At the RPBE//r2SCAN+rVV10 level, the etch step (*Si)(*SiH)2SiH + HBr(g) → (*Si)(*SiH)2SiBr + H2(g) (HBr replacing H) on Si(110), with one H on each top Si atom (1.25 nm² cell) (remark: not checked against measurements) shows an energy of adsorption before reaction (negative = favourable) of 0.04 eV, an energy of the separated products relative to the separated reactants of -0.57 eV and a reaction energy from separated reactants to adsorbed products of 0.41 eV.
At the r2SCAN+rVV10 level, the etch step (*O)2Si(OH)2 + HF(g) → (*O)2SiF(OH) + H2O(g) (HF replacing OH) on hydroxylated α-quartz SiO₂(0001) with 9.7 geminal silanols per nm² (1.44 nm² supercell) (remark: not checked against measurements) shows an adsorption energy of the reactant in the initial state, negative when bound of -0.58 eV, a net reaction energy including product desorption, relative to the separated reactants of -0.02 eV, an E_rxn at the best site found, isolated reactants to isolated products of -0.12 eV, a reaction energy from the separated reactants to the adsorbed products, before desorption of -0.58 eV and an E_des(product) of 0.56 eV.
At the HSE06-D3(BJ)//r2SCAN+rVV10 level, the reaction Si3H8(g) → Si2H5* + SiH3* (dissociative adsorption) at the two atoms of one dimer (bare Ge and bare Ge) on otherwise H-covered Si(001)-2×1 (2.36 nm² cell) (remark: not checked against measurements) shows a ΔE_ads before reaction (negative if bound) of -0.78 eV and a reaction energy relative to the separated reactants of -2.57 eV.